## Ca6NiRhCu2 (space group Pm)
r²SCAN results
Rh–neighbour distance averaged over the 9 closest atoms: 3.113 Å
Ni–neighbour distance averaged over the 9 closest atoms: 3.145 Å